When ordered Sr$_{0.5}$Ca$_{0.5}$F [R$\bar{3}$m] is calculated with DFT (r2SCAN), the mean phonon frequency is 184 cm-1, the Debye temperature of the mean phonon frequency is 353 K, the widest phonon gap is 0 cm-1, the zero point energy is 34.2 meV/atom and the isochoric specific heat at 298 K is 0.559 J/(g K).